Calculated properties

lithium aluminum disulfide (space group P3m1) | r2SCAN+rVV10 | density: 2.09 g/cm³ | energy above competing phases: 186 meV/atom | cohesive energy: 4.16 eV/atom